Calculated properties

crystal  case  functional  remark  result
0.5 ML O(3-fold hollow)/W(110)-(2×1)  surface W atom (bonded to 2 O and 10 W, and to O of the adsorbate; 1.1 Å below the adsorbate-free surface's top heavy atom) beside the adsorbed product of the step H2O → OH* + H* (H2O dissociates at a bond to H), adsorption density 0.88 nm⁻²  RPBE ΔSCF on r²SCAN+rVV10 geometries  its lab check passed, but had no case like this; the product may have lower forms  W 4f7/2 core-level binding energy relative to E$_{F}$ (calibrated against one experimental peak) 31.90 eV; W 4f7/2 CLS relative to the substrate component 0.51 eV
Al(CH$_{3}$)$_{3}$ on the Al/Sc-terminated (111) surface of Al$_{3}$Sc at an initial CH$_{3}$ coverage of 8.6 nm⁻²  periodic surface cell of 1.16 square nanometres  RPBE//rev-vdW-DF2  the same calculation in rev-vdW-DF2 missed its lab check on clean surfaces  surface binding energy of the adsorbate, E$_{b}$ (negative if bound) 0.17 eV
the gas-phase ligand exchange BBr3 + SiCl(CH3)3 → BBr2Cl + SiBr(CH3)3  -  r²SCAN-D4//ωB97X-D3(BJ)  not checked against measurements  298 K activation enthalpy for the singlet channel measured from the separated-reactant asymptote 102.4 kJ mol⁻¹
Si(111)-2×2 with adatoms plus rest atoms, clean  surface Si atom (bonded to 3 Si, and to Cl of the adsorbate; 0.3 Å above the adsorbate-free surface's top heavy atom) beside reacted BCl3 (split into BCl2 (on Si) and Cl (on Si)), adsorption density 0.65 nm⁻²  HSE06 ΔSCF on r²SCAN+rVV10 geometries  its lab check passed, but had no case like this; the real surface's full reconstruction is left out; other products may be lower  BE(Si 2p3/2) relative to E$_{vac}$ of the surface prior to adsorption (single-line experimental calibration) 105.35 eV; Si 2p3/2 CLS relative to the substrate component 1.24 eV
BP (space group F-43m) doped with Ge to 1.3×10²¹ cm⁻³ (3.12% substitution of P)  periodically repeated neutral dopants, lattice constants fixed at the undoped r2SCAN values, no SOC  TASK on r²SCAN geometries  not checked against measurements  number of delocalised holes introduced per dopant 1
formation of NH$_{3}$ and HfF$_{3}$(OH) from H$_{2}$O and HfF$_{3}$(NH$_{2}$) in aqueous solution  in pure water, 1 M undissociated molecules, continuum solvation only  r²SCAN-D4/SMD//B3LYP-D4  checked against only a few measurements  Gibbs free energy of reaction at 25 °C -73.9 kJ mol⁻¹
a-SiOₓ (x = 1.5, Si$_{44}$O$_{66}$ model)  reaction Si-Si + HCl → Si-Cl + H-Si of one molecule with one Si-Si bond, for one 2.33 Å bond taken as typical, between an attacked Si with 3 O and 1 Si nearest neighbours and a leaving Si with 1 O and 3 Si at 104°, 108° and 114° to the bond  transition-state theory on r²SCAN+rVV10  not checked against measurements; the glass is a bond-switching model; other bonds change too; no tunnelling or back reaction  pre-exponential factor including the ZPE term at 900 °C (log10 of the value in s⁻¹) 11.7
4H-silicon carbide  Ga-O pair (Ga$_{Si}$–O$_{C}$), 4H stacking, q = -1, on lattice sites C (4 × Si, d = 1.89 Å) and Si (4 × C, d = 1.89–1.90 Å)  DFT-r2SCAN  such values missed their lab check  Si 2p binding energy shift relative to defect-free bulk in the initial-state approximation (single atom 3.1 Å from the defect centre) -0.47 eV; initial-state C 1s BE shift vs. the perfect crystal (avg. of 2 atoms, 3.5 Å from defect center) -0.51 eV; Si 2p binding energy shift relative to defect-free bulk in the initial-state approximation (single atom 3.5 Å from the defect centre) -0.54 eV; Si 2p binding energy shift relative to defect-free bulk in the initial-state approximation (single atom 3.6 Å from the defect centre) -0.24 eV; initial-state C 1s BE shift vs. the perfect crystal (avg. of 2 atoms, 3.7 Å from defect center) -0.32 eV; Si 2p binding energy shift relative to defect-free bulk in the initial-state approximation (single atom 4.0 Å from the defect centre) -0.47 eV